Simulation summary

Within PBEsol, a (110) thin film of AuY₂Mg (roughly 8 Å in thickness, outermost Au sites occupied by Pd) (remark: doubtful) is found to have a density of states within about 0.2 eV of the Fermi energy of 1.084 states/eV per atom.
Within vdW-DF3-opt1, the AlRu₅Ti₄ (101) surface (space group P4/mmm) (slab thickness = 8.9 Å) is found to have a density of states within about 0.2 eV of the Fermi energy of 0.467 states/eV per atom.